First-principles data

We ran DFT (r2SCAN) on hexagonal PtRu (space group P$\bar{6}$m2, No. 187) and found that its electronic density of states near the Fermi level (within about 0.2 eV) is 1.340 states/eV per atom and its average Fermi velocity is 3.650 10⁵ m/s.

When a (10$\bar{1}$0) slab of rhombohedral CuZn (space group R$\bar{3}$m, No. 166) (d$_{slab}$ = 6.0 Å) is calculated with DFT-PBE (remark: doubtful), the electronic density of states near the Fermi level (within about 0.2 eV) is 0.350 states/eV per atom.

We ran DFT-PBE on a (001)-cut slab of AuHf$_{2}$ (t ≈ 12 Å, outermost Hf atoms replaced with Mn) and found that its electronic density of states near the Fermi level (within about 0.2 eV) is 0.685 states/eV per atom, its spin polarization around the Fermi energy is -30.07 % and its maximum local spin moment is 4.556 Bohr magnetons.

We ran DFT-PBEsol on a (100) slab of monoclinic Rh$_{2}$Ru$_{5}$ (space group C2/m, No. 12) (d$_{slab}$ = 13.2 Å) and found that its electronic density of states near the Fermi level (within about 0.2 eV) is 1.211 states/eV per atom.